Calculated properties

We ran LDA on (Ba, Hf) co-substituted perovskite SrTiO3 (2 Ba on Sr sites and 2 Hf on Ti sites per 8 formula units) (a single unstressed quasirandom cell of Cc symmetry, pseudocubic lattice parameters a ≤ b ≤ c) (remark: not checked against measurements) and found that its cell length a is 3.926 Å, its unit-cell edge length b is 3.926 Å, its lattice parameter c is 3.937 Å, its V per formula unit is 60.67 Å^3, its average cation–anion–cation bond angle between linked octahedra is 167.5 deg and its maximum deviation of the cell angles from 90° is 0.2 deg. When MoCl5 adsorbed on a freestanding MoS2 monolayer with one S vacancy per 16 top-layer S sites (adsorbed as the whole molecule, 0.72 per square nanometre) is calculated with r2SCAN+rVV10 (remark: not checked against measurements; the gap nearly closes, so it's sensitive to the cell and method; at best metastable, as a reacted form is lower in r2SCAN+rVV10), the adsorption energy, negative when adsorption is favourable is -0.59 eV. When the W_Hf–V_Hf pair in m-HfO2 (total magnetic moment 0 μB for q = 0 and 1 μB for q = -1) is calculated with r2SCAN (remark: one charge is never the lowest (negative U); the carrier changes its orbital on the way; one vibration describes it poorly; the host also self-traps holes; from an extrapolated curve; such barriers missed their lab check, and real ones can be far lower), the classical barrier for hole capture at charge state -1 (configuration-coordinate diagram) is 0.68 eV and the Marcus barrier height for hole trapping at the defect with charge -1 is 0.46 eV. We ran r2SCAN on HSE06 geometries on the Hf_In–O_i pair in bixbyite In2O3 [Ia-3, #206] (charge 0, spin 1/2, on the In site with 6 O at a mean 2.19 Å, about C1 symmetry, nucleus: O with 3 In at 2.11 to 2.23 Å and 1 Hf at 2.16 Å, 2.49 Å from the atom with the most spin) (remark: this charge is never the stable one) and found that its CQ(¹⁷O) is -0.86 MHz and its net spin within the atom's Voronoi cell is 0.026 electrons. When a Zn atom (bonded to 4 O; 3.19 Å from the defect) at interstitial H (charge -1; as H on metal; nearest metals Zn at 1.6 Å, Zn at 2.0 Å, Zn at 3.2 Å, Ga at 3.2 Å and Zn at 3.5 Å) in a-Ga-Zn-O (cation ratio Ga:Zn = 1:1) is calculated with HSE06 on r2SCAN geometries (remark: such values missed their lab check; a learned potential made the glass; usually not the lowest form at this charge; the sign means little, as η is near 1), the zinc-67 quadrupolar coupling C_Q is 16.6 MHz. We ran r2SCAN+rVV10 on O3 on the clean WC(0001) surface, W-terminated (coverage 1.14 per nm², reacted: split into 3 × O (on W), 2 O-O bonds opened) and found that its shortest adsorbate–surface O–W distance is 2.04 Å. We ran HSE06 on the W_Ge defect in rutile GeO2 [P42/mnm, #136] (charge +1, spin 1/2, about D2h symmetry, nucleus: Ge with 6 O at 1.87 to 1.94 Å, 3.47 Å from the atom with the most spin, mean of 4 alike) (remark: the isotropic part lacks core polarization) and found that its a_iso(⁷³Ge) is -11.4 MHz and its anisotropic ⁷³Ge hyperfine coupling constant b (A∥ = a + 2b) is -0.42 MHz. We ran PBE0-D3(BJ)/SMD//B3LYP-D4 with 12 explicit outer waters on the aqueous equilibrium [VO(H2O)5]²⁺ + HPO4²⁻ ⇌ [VO(HPO4)(H2O)4] + H2O (ligand, in any protonation state: phosphate) (remark: the same calculation in ωB97M-V/SMD missed its lab check; the method's mean absolute error on like measurements is 3.3 log units; a structure keeps a stray imaginary mode) and found that its log10 of the stability constant at 25 °C is 8.1. When WF6 on alpha-Al2O3(1-102) bearing 4.1 singly coordinated OH and 4.1 bridging OH per nm² (adsorbed as the whole molecule, 0.82 per square nanometre) is calculated with rev-vdW-DF2//r2SCAN+rVV10 (remark: not checked against measurements; a bond of the surface opens), the adsorption energy, negative when adsorption is favourable is -2.10 eV. When MgZnO2 (Pmc21) with 6.25% of the Mg sites occupied by Hf (1.3×10²¹ cm⁻³) (ordered alloy, periodic dopants in charge state q = 0, undoped lattice parameters from r2SCAN, w/o SOC) is calculated with TASK on r2SCAN geometries (remark: not checked against measurements), the no. of mobile electrons per dopant atom is 2. We ran r2SCAN+rVV10 on a gain peak (mostly the antisymmetric C-H stretch of CH3 bonded to C) in the infrared difference spectrum (after less before, reacting groups only, field normal to the surface, 20 cm-1 line width) of the step O-H* + (O)2Hf(NEtMe)2* → (O)3Hf(NEtMe)* + HNEtMe (earlier: Hf(NEtMe)4 binds at O-H and loses NEtMe as HNEtMe, then the grafted group loses NEtMe as HNEtMe to another O-H) on amorphous SiO2 slab bearing 4.1 OH per square nanometer of surface (1.5 nm² surface cell) (remark: such values missed their lab check in r2SCAN+rVV10; one small patch, and a learned potential made the glass; the product may have lower forms) and found that its harmonic vibrational wavenumber ν̃ is 3102 cm^-1. When the Ga_Mg–H_i pair in MgO (lowest-energy configuration for each charge state) is calculated with DD-r2SCAN (remark: the pair may not be bound; not checked against measurements), the lowest eigenvalue of the elastic dipole tensor in charge state +2, with the Fermi level at the VBM (positive for lattice expansion) is 1.8 eV, the intermediate principal value of the elastic dipole tensor (positive = expansive) for charge state +2, Fermi level at the VBM is 7.8 eV and the maximum eigenvalue of the elastic dipole tensor Pij for q = +2 and EF = E_VBM (positive = expansive) is 7.8 eV.